VCr5 (Cmmm), (100) surface plane, 12.0 Å slab | HSE06 | calculated electronic band gap: 0.00 eV
Cd2MgO3 (Cmc21) | HSE12 | calculated electronic band gap: 2.71 eV